CH3(ads) on θ-CuAl2(001) (Al-term., 10.9 O/nm² preadsorbed), lateral cell area: 1.46 nm² by rev-vdW-DF2 (remark: the surface itself rearranges; an adsorbed state may be short-lived; the layer has a lower arrangement that the search missed; may include a further rebuilding of the surface) => shortest interfacial C–Al bond, adsorbate C to surface Al 1.97 Å, C–H bond length in the adsorbate 1.10 Å